Computed values

crystal  space group  case  method  remark  result
ditungsten nitride  I4₁/amd, #141  Feᵢ defect  RPBE on r²SCAN geometries  not checked against measurements; the host's order may not be its lowest; a lower, disordered structure isn't counted  dissolution energy of Fe, referenced to bulk Fe 3.82 eV
Fe atom inserted into amorphous HfO₂  -  charge q = +3, E_F − E_VBM = E_g/2, mean of the per-cell minimum-energy sites  HSE06 on r²SCAN geometries  not checked against measurements; a learned potential made the glass; the glass settled further in some cells  E_sol (ref. free Fe atom) -3.34 eV
IrAl  Pm3̄m, #221  Mg_Ir defect  optB86b-vdW on r²SCAN geometries  not checked against measurements  dissolution energy of Mg with elemental bulk Mg and Ir as reference states 1.83 eV
platinum dialuminide  Fm3̄m, #225  Cu_Pt defect  optB86b-vdW on r²SCAN geometries  not checked against measurements  dissolution energy of Cu with elemental bulk Cu and Pt as reference states 2.06 eV
niobium disilicide  P6₂22, #180  Y_Nb defect  optB86b-vdW on r²SCAN geometries  not checked against measurements  dissolution energy of Y with elemental bulk Y and Nb as reference states 1.47 eV
zirconium diboride  P6/mmm, #191  K_Zr defect  RPBE on r²SCAN geometries  not checked against measurements; may not be converged with the cell's size  dissolution energy of K with elemental bulk K and Zr as reference states 7.44 eV
tantalum nitride  P6̄m2, #187  Sc_Ta defect, chemical potentials bounded by the elemental phases or spontaneous vacancy formation, competing compounds not considered  r2SCAN  not checked against measurements  dissolution energy of Sc from bulk Sc (Ta-rich) -0.07 eV; dissolution energy of Sc from bulk Sc (N-rich) -2.72 eV
an extra Rh atom in amorphous Na2Si2O5  -  charge -1, Fermi level at mid-gap, mean over cells' lowest sites  DD-PBE0 on r²SCAN geometries  not checked against measurements; a learned potential made the glass  E_sol (ref. free Rh atom) 0.46 eV